Calculated properties

Crystal, System, Functional, Remark, "C 1s core ionization energy (relative to the vacuum level of the surface with no adsorbate, calibrated using one experimental peak) [eV]"
"silylated SiO2 (α-cristobalite, (101) face) with 2.4 –OSi(CH₃)₃ and 2.4 residual OH per nm²", "surface C atom (bonded to 3 H, and to Cl of the adsorbate; 1.3 Å below the adsorbate-free surface's top heavy atom) beside reacted Cl2 (split into CH3Cl (with CH3 from the slab, with no bond to the surface) and Cl (on Si)), at a coverage of 0.61/nm²", HSE06 ΔSCF on r²SCAN+rVV10 geometries, "its lab check passed, but had no case like this; one of several forms of this termination; other products may be lower", 291.00